DFT results

At the DFT-LDA level, orthorhombic Ba2CaTi3O9 (Pmm2, no. 25) shows a formation energy of -3.5 eV/atom.